Computed values

isolated Sn(ads) at step B (triangular microfacet) of Cu(111) was studied in r2SCAN+rVV10 (remark: this method missed its lab check on barriers), where its hopping barrier on the upper terrace equals 0.043 eV, its hopping barrier along the step's foot equals 0.298 eV, its barrier for descending the step by a hop, from its upper edge equals 0.559 eV, its Ehrlich-Schwoebel barrier by a hop (descent saddle less terrace saddle) equals 0.510 eV, its barrier for descending the step by exchange, from its upper edge equals 0.094 eV and its Ehrlich-Schwoebel barrier by exchange (descent saddle less terrace saddle) equals 0.046 eV.